| Crystal | Space group | Functional | Lattice parameter along the a axis [Å] | c [Å] | Density ρ [g cm⁻³] | Mean nearest-neighbour (NN) spacing [Å] | avg. distance from Am to its 9 NNs [Å] | observed |
|---|---|---|---|---|---|---|---|---|
| AmI3 | P63/m | DFT (PBEsol) | 8.786 | 4.325 | 7.165 | 3.165 | 3.277 | AmI3 (orthorhombic, Cmcm): density 6.9 g/cm³ (298 K) |